First-principles data

According to r2SCAN, Fd-3m Ge_(1−x)N_x with x = 1.85% (8.1×10²⁰ substitutional N atoms per cm³) (periodic dopants in charge state q = 0, undoped lattice parameters from r2SCAN, w/o SOC, CB edge taken as E$_c$(L)) (remark: not checked against measurements; its carriers are neither clearly free nor bound) has a calculated mean energy of the in-gap impurity band above the valence band maximum of 0.13 eV, a calculated bottom of the impurity band in the band gap, measured from the valence band maximum of -0.29 eV, a calculated E$_{max}$(in-gap impurity band) − E$_v$ of 0.60 eV, a filling fraction of the dopant-induced band in the gap of 50 %, an in-gap IB weight on N of 12 % and a combined contribution of the sites adjacent to the N dopant to the in-gap defect band of 27 %.
According to TASK on r2SCAN geometries, Bi-doped 4H-SiC (P6₃mc, 1.0×10²¹ cm⁻³, 2.08% of C sites substituted) (neutral dopant in a periodic supercell, hexagonal site with 4 Si neighbors, undoped r2SCAN lattice parameters, 3m site symmetry, without SOC) (remark: not checked against measurements; another form is close in energy, and other methods may prefer it; its carriers are neither clearly free nor bound; the valence band edge is ill-defined) has a calculated mean energy of the in-gap impurity band above the valence band maximum of 0.24 eV, a calculated bottom of the impurity band in the band gap, measured from the valence band maximum of -0.01 eV, a calculated E$_{max}$(in-gap impurity band) − E$_v$ of 0.46 eV, a filling fraction of the dopant-induced band in the gap of 100 %, an in-gap IB weight on Bi of 28 % and a combined contribution of the sites adjacent to the Bi dopant to the in-gap defect band of 13 %.
At the HSE06 on r2SCAN geometries level, 3C-SiC (F-43m) with Bi on 1.56% of the C sites (7.6×10²⁰ cm⁻³) (periodic array of neutral dopants, at the undoped r2SCAN lattice, no spin-orbit coupling) (remark: not checked against measurements; the valence band edge is ill-defined) shows a calculated mean energy of the in-gap impurity band above the valence band maximum of 0.46 eV, a calculated bottom of the impurity band in the band gap, measured from the valence band maximum of 0.38 eV, a calculated E$_{max}$(in-gap impurity band) − E$_v$ of 0.59 eV, a filling fraction of the dopant-induced band in the gap of 100 %, an in-gap IB weight on Bi of 27 % and a combined contribution of the sites adjacent to the Bi dopant to the in-gap defect band of 14 %.
According to LAK on r2SCAN+rVV10 geometries, 2H-MoSe2 (P63/mmc) with N on 6.25% of the Se sites (2.0×10²¹ cm⁻³) (bulk layered crystal, periodic array of neutral dopants, at the undoped r2SCAN+rVV10 lattice, no spin-orbit coupling) (remark: not checked against measurements; its carriers are neither clearly free nor bound; the valence band edge is ill-defined) has a calculated mean energy of the in-gap impurity band above the valence band maximum of 0.09 eV, a calculated bottom of the impurity band in the band gap, measured from the valence band maximum of -0.33 eV, a calculated E$_{max}$(in-gap impurity band) − E$_v$ of 1.07 eV, a filling fraction of the dopant-induced band in the gap of 50 %, an in-gap IB weight on N of 9 % and a combined contribution of the sites adjacent to the N dopant to the in-gap defect band of 64 %.
According to LAK on r2SCAN geometries, S-doped SnO$_2$ (P42/mnm, 2.08% of O sites substituted, 1.1×10²¹ cm⁻³) (periodic array of neutral dopants, at the undoped r2SCAN lattice, site symmetry m, no spin-orbit coupling) (remark: not checked against measurements; another form is close in energy, and other methods may prefer it; the valence band edge is ill-defined) has a calculated mean energy of the in-gap impurity band above the valence band maximum of 0.27 eV, a calculated bottom of the impurity band in the band gap, measured from the valence band maximum of 0.24 eV, a calculated E$_{max}$(in-gap impurity band) − E$_v$ of 0.31 eV, a filling fraction of the dopant-induced band in the gap of 100 %, an in-gap IB weight on S of 44 % and a combined contribution of the sites adjacent to the S dopant to the in-gap defect band of 3 %.
At the TASK on r2SCAN geometries level, ZnO (P63mc) with Sb on 2.08% of the Zn sites (8.8×10²⁰ cm⁻³) (periodic array of neutral dopants, at the undoped r2SCAN lattice, site symmetry 3m, no spin-orbit coupling) (remark: not checked against measurements; another form is close in energy, and other methods may prefer it) shows a calculated mean energy of the in-gap impurity band above the valence band maximum of 0.26 eV, a calculated bottom of the impurity band in the band gap, measured from the valence band maximum of 0.20 eV, a calculated E$_{max}$(in-gap impurity band) − E$_v$ of 0.33 eV, a filling fraction of the dopant-induced band in the gap of 100 %, an in-gap IB weight on Sb of 18 % and a combined contribution of the sites adjacent to the Sb dopant to the in-gap defect band of 49 %.
At the HSE06 on r2SCAN geometries level, In-substituted 3C-SiC (F-43m) at a doping level of 3.0×10²¹ atoms/cm³ (6.25% of Si lattice positions) (periodic dopants in charge state q = 0, undoped lattice parameters from r2SCAN, w/o SOC) (remark: not checked against measurements; its carriers are neither clearly free nor bound; the valence band edge is ill-defined) shows a calculated mean energy of the in-gap impurity band above the valence band maximum of 0.09 eV, a calculated bottom of the impurity band in the band gap, measured from the valence band maximum of -0.21 eV, a calculated E$_{max}$(in-gap impurity band) − E$_v$ of 0.36 eV, a filling fraction of the dopant-induced band in the gap of 58 %, an in-gap IB weight on In of 13 % and a combined contribution of the sites adjacent to the In dopant to the in-gap defect band of 34 %.
At the r2SCAN level, ZnO (space group P6_3mc) doped with 5.9×10²⁰ cm⁻³ of Sb replacing 1.39% of the Zn atoms (periodically repeated neutral impurity with 3m point symmetry, at the pure host's r2SCAN lattice constants, SOC not included) (remark: not checked against measurements; another form is close in energy, and other methods may prefer it) shows a calculated mean energy of the in-gap impurity band above the valence band maximum of 0.57 eV, a calculated bottom of the impurity band in the band gap, measured from the valence band maximum of 0.38 eV, a calculated E$_{max}$(in-gap impurity band) − E$_v$ of 0.60 eV, a filling fraction of the dopant-induced band in the gap of 100 %, an in-gap IB weight on Sb of 24 % and a combined contribution of the sites adjacent to the Sb dopant to the in-gap defect band of 51 %.